DFT results

clean (111) surface of rhodium, surface Rh atom (bonded to H and 9 Rh; level with the adsorbate-free surface's top heavy atom; one of 7 alike) beside the adsorbed product of the step SiH3* → SiH2* + H* (earlier: SiH4 dissociates at its bond to H), surface coverage 1.01 nm⁻²
functional: r2SCAN on r2SCAN+rVV10 geometries
remark: two H had left the Si atom beforehand, which the equation doesn't show; the product may have lower forms
Rh Bader charge (ground state): -0.01 e
Rh Bader charge (core-hole state, incl. hole charge): -0.13 e
highest minus lowest initial-state Rh 3d5/2 core-level shift (CLS) among like atoms: 0.12 eV